First-principles data

[transition-state theory on optB88-vdW//r2SCAN+rVV10 (no better than guessing on published processes)] clean W(110) compared with amorphous SiO₂ with an OH density of 4.1 nm⁻², initial uptake of tricarbonyl(trimethylenemethane)ruthenium after the inhibitor 3-hexyne (100 Pa; a full layer wherever it stays), precursor gas at 10 Pa (remark: r2SCAN+rVV10 missed its lab check on sticking probabilities; first steps on ideal surfaces, not a film's selectivity; one patch of a glass that a learned potential made; the limits are for a further step that takes 1 s or no time; the reference surface relaxed to a lower form; the slab has a lower form; this approach missed its lab check on selectivity; uptake on W(110) is rough): log10 uptake-rate ratio, W(110) over SiO₂, at 250 °C (lower bound) = -22.4, log10 uptake-rate ratio, W(110) over SiO₂, at 350 °C (lower bound) = -19.1, log10(uptake rate on W(110) / uptake rate on SiO₂) at 250 °C, upper limit = -20.2, log10(uptake rate on W(110) / uptake rate on SiO₂) at 350 °C, upper limit = -15.1